First-principles data

With DFT (PBEsol), we obtain for a (112̄0)-oriented GaBSb₂ surface (R3m) (6.0-Å-thick slab) a surface energy of 0.47 J/m².
Calculations on a (101̄0)-oriented C14 ScMn₂ surface (P6₃/mmc) (12.6-Å-thick slab) with DFT (r2SCAN) (remark: doubtful: it includes the strain energy of another functional's geometry) yield a surface energy of 2.05 J/m².
Calculations on a (001)-oriented ScInN₂ surface (I4₁/amd) (9.1-Å-thick slab) with DFT-LDA (remark: doubtful: it includes the strain energy of another functional's geometry) yield a surface energy of 1.27 J/m².
With DFT (r2SCAN), we obtain for a (112̄0)-oriented sodium bismuth sulfide surface (R3̄m) (16.3-Å-thick slab) a surface energy of 0.48 J/m².
With DFT (r2SCAN), we obtain for a (010)-oriented BaSeS surface (Cc) (9.8-Å-thick slab) (remark: doubtful: it includes the strain energy of another functional's geometry) a surface energy of 0.58 J/m².
Calculations on a (001)-oriented HZO surface (P2₁/m) (21.4-Å-thick slab) with SevenNet-l3i5 (machine-learned potential) (remark: doubtful: the cells may differ in a second way, such as a distortion that only some of them made, so their differences needn't come from the stated change) yield a surface energy of 0.91 J/m².
With PET-OMat-S (machine-learned potential), we obtain for a (112̄0)-oriented InAlSb₂ surface (P3m1) (4.5-Å-thick slab) a surface energy of 0.34 J/m².
In the lab, Nb (Im-3m) shows a mean surface energy of 2.1 J/m² (high temperature, printed temperature unit doubtful). With DFT (PBE), we obtain for a (110)-oriented niobium surface (7.0-Å-thick slab) a surface energy of 2.11 J/m².
Calculations on the (100) face of argutite (germanium dioxide) (8.9-Å-thick slab) with PBE+D3(BJ) (remark: doubtful: it includes the strain energy of another functional's geometry) yield a surface energy of 1.14 J/m².
With DFT (PBEsol), we obtain for the (110) surface of WCu (P4/mmm) (3.7 Å film) (remark: doubtful: it includes the strain energy of another functional's geometry) a surface energy of 2.50 J/m².
With WC, we obtain for a (101̄0)-oriented Al₆As₅P surface (P31m) (18.1-Å-thick slab) (remark: doubtful: it includes the strain energy of another functional's geometry) a surface energy of 0.78 J/m².
With WC, we obtain for a (010)-oriented TaVH surface (Cm) (8.0-Å-thick slab) (remark: doubtful: it includes the strain energy of another functional's geometry) a surface energy of 3.00 J/m².